{"compound": "Ni2ZnIn", "space_group": "Fm-3m", "method": "DFT-r2SCAN", "interband ε2 (3 eV)": 7.0, "interband ε2 (5 eV)": 7.0}
{"compound": "BaPdZrS3", "space_group": "P21/m", "method": "DFT-r2SCAN", "interband ε2 (0.5 eV)": 0.28, "interband ε2 (0.75 eV)": 0.42, "interband ε2 (1 eV)": 1.1, "interband ε2 (1.25 eV)": 1.3, "interband ε2 (1.5 eV)": 1.8, "interband ε2 (2 eV)": 3.8}
{"compound": "Ta10TeSe3", "space_group": "P4mm", "method": "r2SCAN+rVV10", "interband ε2 (0.5 eV)": 41, "interband ε2 (0.75 eV)": 29, "interband ε2 (1 eV)": 25, "interband ε2 (1.25 eV)": 24, "interband ε2 (1.5 eV)": 26, "interband ε2 (2 eV)": 20}
{"compound": "TiCoAl", "space_group": "Pnma", "method": "DFT-r2SCAN", "interband ε2 (3 eV)": 16, "interband ε2 (5 eV)": 7.2}
{"compound": "Zr2MnGa", "space_group": "P4/mmm", "method": "DFT-r2SCAN", "interband ε2 (3 eV)": 15, "interband ε2 (5 eV)": 8.7}
{"compound": "YMg2Au2Zn2", "space_group": "R-3m", "method": "DFT-r2SCAN", "interband ε2 (0.5 eV)": 79, "interband ε2 (0.75 eV)": 70, "interband ε2 (1 eV)": 32, "interband ε2 (1.25 eV)": 20, "interband ε2 (1.5 eV)": 12, "interband ε2 (2 eV)": 6.5}
{"compound": "BaIr2Zn5", "space_group": "Immm", "method": "DFT-r2SCAN", "interband ε2 (3 eV)": 7.2, "interband ε2 (5 eV)": 4.7}
{"compound": "AuIn2Te", "space_group": "R-3m", "method": "r2SCAN+rVV10", "interband ε2 (3 eV)": 11, "interband ε2 (5 eV)": 4.4}
{"compound": "ScTi2Mo", "space_group": "P4/mmm", "method": "DFT-r2SCAN", "interband ε2 (0.5 eV)": 66, "interband ε2 (0.75 eV)": 44, "interband ε2 (1 eV)": 34, "interband ε2 (1.25 eV)": 25, "interband ε2 (1.5 eV)": 22, "interband ε2 (2 eV)": 22}
{"compound": "LaY4Ag5", "space_group": "P4/mmm", "method": "DFT-r2SCAN", "interband ε2 (3 eV)": 6.4, "interband ε2 (5 eV)": 5.6}
{"compound": "Au4GaSn5", "space_group": "Immm", "method": "DFT-r2SCAN", "interband ε2 (0.5 eV)": 99, "interband ε2 (0.75 eV)": 73, "interband ε2 (1 eV)": 68, "interband ε2 (1.25 eV)": 48, "interband ε2 (1.5 eV)": 34, "interband ε2 (2 eV)": 18}
{"compound": "Ti2AgSn", "space_group": "P4/mmm", "method": "DFT-r2SCAN", "interband ε2 (3 eV)": 11, "interband ε2 (5 eV)": 11}
{"compound": "MgPtCuIn", "space_group": "F-43m", "method": "DFT-r2SCAN", "interband ε2 (0.5 eV)": 36, "interband ε2 (0.75 eV)": 35, "interband ε2 (1 eV)": 12, "interband ε2 (1.25 eV)": 5.5, "interband ε2 (1.5 eV)": 4.2, "interband ε2 (2 eV)": 4.9}
{"compound": "AuZn5Ga2", "space_group": "Cm", "method": "DFT-r2SCAN", "interband ε2 (3 eV)": 14, "interband ε2 (5 eV)": 3.3}
{"compound": "La2RhCu3Ge4", "space_group": "P-4m2", "method": "DFT-r2SCAN", "interband ε2 (3 eV)": 9.6, "interband ε2 (5 eV)": 8.3}
{"compound": "ScCu4ZnAl2", "space_group": "R-3m", "method": "DFT-r2SCAN", "interband ε2 (3 eV)": 12, "interband ε2 (5 eV)": 6.5}
{"compound": "Ba2Pt8As", "space_group": "Amm2", "method": "DFT-r2SCAN", "interband ε2 (3 eV)": 12, "interband ε2 (5 eV)": 5.9}
{"compound": "Zr3Cu4Ge2", "space_group": "P-62m", "method": "DFT-r2SCAN", "interband ε2 (3 eV)": 13, "interband ε2 (5 eV)": 11}
{"compound": "Fe3Si", "space_group": "Pm-3m", "method": "DFT-r2SCAN", "interband ε2 (0.5 eV)": 40, "interband ε2 (0.75 eV)": 31, "interband ε2 (1 eV)": 22, "interband ε2 (1.25 eV)": 23, "interband ε2 (1.5 eV)": 25, "interband ε2 (2 eV)": 30}
{"compound": "Y6AgTe5", "space_group": "C2/m", "method": "r2SCAN+rVV10", "interband ε2 (3 eV)": 5.1, "interband ε2 (5 eV)": 8.5}
{"compound": "NaIrIn3", "space_group": "Cmmm", "method": "DFT-r2SCAN", "interband ε2 (0.5 eV)": 54, "interband ε2 (0.75 eV)": 33, "interband ε2 (1 eV)": 17, "interband ε2 (1.25 eV)": 19, "interband ε2 (1.5 eV)": 24, "interband ε2 (2 eV)": 22}
{"compound": "RuRh4Pd", "space_group": "P4/mmm", "method": "DFT-r2SCAN", "interband ε2 (0.5 eV)": 235, "interband ε2 (0.75 eV)": 115, "interband ε2 (1 eV)": 73, "interband ε2 (1.25 eV)": 57, "interband ε2 (1.5 eV)": 42, "interband ε2 (2 eV)": 28}
{"compound": "Ba6Ge2ON", "space_group": "Fm-3m", "method": "r2SCAN+rVV10", "interband ε2 (0.5 eV)": 7.4, "interband ε2 (0.75 eV)": 3.0, "interband ε2 (1 eV)": 1.3, "interband ε2 (1.25 eV)": 3.6, "interband ε2 (1.5 eV)": 5.2, "interband ε2 (2 eV)": 7.1}
{"compound": "Cu2ZrSb2O4Se2", "space_group": "I4/mmm", "method": "DFT-r2SCAN", "interband ε2 (3 eV)": 9.2, "interband ε2 (5 eV)": 6.6}
{"compound": "CaPdZn3", "space_group": "Cmcm", "method": "DFT-r2SCAN", "interband ε2 (0.5 eV)": 143, "interband ε2 (0.75 eV)": 77, "interband ε2 (1 eV)": 48, "interband ε2 (1.25 eV)": 34, "interband ε2 (1.5 eV)": 22, "interband ε2 (2 eV)": 11}
{"compound": "CrAl2", "space_group": "Pnma", "method": "DFT-r2SCAN", "interband ε2 (3 eV)": 15, "interband ε2 (5 eV)": 11}
{"compound": "Sc3CuZn2", "space_group": "Cmmm", "method": "DFT-r2SCAN", "interband ε2 (3 eV)": 11, "interband ε2 (5 eV)": 8.6}
{"compound": "CoAl2", "space_group": "Fddd", "method": "DFT-r2SCAN", "interband ε2 (3 eV)": 14, "interband ε2 (5 eV)": 11}
{"compound": "LaPd8Au4", "space_group": "I4/mmm", "method": "DFT-r2SCAN", "interband ε2 (3 eV)": 15, "interband ε2 (5 eV)": 4.8}
{"compound": "La2PdPt4Al3", "space_group": "P-4m2", "method": "DFT-r2SCAN", "interband ε2 (3 eV)": 11, "interband ε2 (5 eV)": 8.4}
{"compound": "BaYRh4", "space_group": "F-43m", "method": "DFT-r2SCAN", "interband ε2 (0.5 eV)": 48, "interband ε2 (0.75 eV)": 61, "interband ε2 (1 eV)": 58, "interband ε2 (1.25 eV)": 42, "interband ε2 (1.5 eV)": 40, "interband ε2 (2 eV)": 18}
{"compound": "Hf8ON2", "space_group": "C2/m", "method": "DFT-r2SCAN", "interband ε2 (3 eV)": 13, "interband ε2 (5 eV)": 7.6}